Simulation summary

- ordered ZrIn₀.₅Al₀.₅ (space group #123), neutral Al_In defect, 32-site supercell, all Δμ = 0 relative to the elemental phases: HSE (remark: doubtful: it includes the strain energy of another functional's geometry) formation enthalpy 0.04 eV
- Ag2 Ba1 Ge1 S4 (space group #23), neutral V_Ge defect, 32-site supercell, all Δμ = 0 relative to the elemental phases: r²SCAN formation enthalpy 4.04 eV
- SrPdRhGe2 (space group P4/nmm), neutral Ge-on-Rh antisite, 30-atom cell, from the pure elements: r2SCAN+SOC (remark: doubtful: it includes the strain energy of another functional's geometry) formation enthalpy 1.83 eV
- ordered Mg₀.₅Zn₀.₅S (space group #33), neutral V_S defect (site 2 of 2), 32-site supercell, all Δμ = 0 relative to the elemental phases: r2SCAN+D3(BJ) formation enthalpy 4.53 eV